First-principles data

crystal	symmetry	case	method	remark	result
abstraction reaction F + Rh(Me-amd)(CO)2 → HF + Rh(CH3NC(CH2)NCH3)(CO)2 (gas phase)	-	Me-amd: N,N'-dimethylacetamidinate	r2SCAN-D4//ωB97X-D3(BJ)	the same calculation in ωB97M-V missed its lab check on transition metals' reaction enthalpies	reaction enthalpy at 298 K -177.6 kJ/mol
adsorbate-free Ag(111) surface	-	ordered monolayer of the sulfonic acid C10H5F17O3S (R-SO3H → RSO3* + ½ H2, R = 1H,1H,2H,2H-perfluorodecyl), surface density 3.47 molecules per nm², 1 in each cell	rev-vdW-DF2	this kind of calculation missed its lab check; such changes were mostly too negative	change in work function on coating 0.95 eV
In-Ga-O in the amorphous phase (In:Ga at. ratio 1:1)	-	O atom (bonded to 1 In and 2 Ga; to 2 In and 2 Ga without the defect; 2.48 Å from the defect) at interstitial H (charge -1; as a hydroxyl; nearest metals In at 2.5 Å, In at 2.5 Å, In at 2.6 Å, In at 2.8 Å and Ga at 3.0 Å)	HSE06 on r2SCAN geometries	such values missed their lab check; a learned potential made the glass; metals trap two of the electrons, and in HSE06 such forms are almost never as stable as charge +1; includes a lasting rearrangement of the glass	quadrupole coupling C_Q of ¹⁷O 4.46 MHz
In(OH)2(H2O)–AsH2 + H3O⁺(aq) (In–As acid hydrolysis, InAs cluster model)	-	reactants plus 2 explicit H2O, etchant conc. 1 M, hydrolysis route	ωB97M-V/SMD//B3LYP-D4	this method missed its lab check; the metal has fewer neighbors than in many solids, so may react far more easily than its film; the metal may hold too few waters; ωB97M-V's barriers on metals are below measured ones	Gibbs energy barrier at 25 °C (largest rise from the reactants or any minimum reached first) 104.5 kJ/mol; log10 of the Eyring rate per bond in s⁻¹ (25 °C, 1 mol/L of etchant) -5.5
reaction Rh(C2H4)2(Cp)* → Rh(C2H4)2* + (Cp)* on Rh(211) precovered with 7.3 CO per nm²	-	1.78 nm² surface supercell	rev-vdW-DF2	this method missed its lab check on clean surfaces' barriers; only an estimate, as no saddle converged; the top lies below the separated reactants or products	energy of the transition state relative to the gas-phase reactant -1.65 eV
hexagonal N6Ta5	P63/mcm	iridium replacing nitrogen (Ir_N)	r2SCAN meta-GGA	-	Bader charge of Ir -0.81 e; magnetic moment of Ir 0 μB; relaxation volume 8.0 Å³; shortest Ir-N distance 2.44 Å; shortest Ir-Ta distance 2.48 Å
hydroxylated m-HfO2(-111) (2.3 terminal OH and 2.3 μ-OH per nm²)	-	band of the O-H stretch of hydrogen-bonded OH bonded to two Hf (the 2nd highest in wavenumber of 3 such; one mode per cell) at the reacting site after the step O-H* + TaCl5 → O-TaCl4* + HCl, 1.3 nm² supercell	DFT (PBEsol)	not checked against measurements; the product may have lower forms; rough, from few k-points	infrared intensity (per cell, summed over both in-plane directions) 2200 km/mol
interstitial O near the interfaces of Hf0.5Zr0.5O2 over SiO2 on Si(001)	-	interface 4 (lower (001) face of Si, against SiO2), 0.1 Å into the Si, coordinated by 2 Si in charge state 0 and by 2 Si in charge state -2	r2SCAN meta-GGA	one site in one model; the defect moves or rebonds away from this site; not converged with the cell's size; its depth differs with its charge; the same calculation in HSE06 missed its lab check	effective correlation energy U (charge -1) -0.16 eV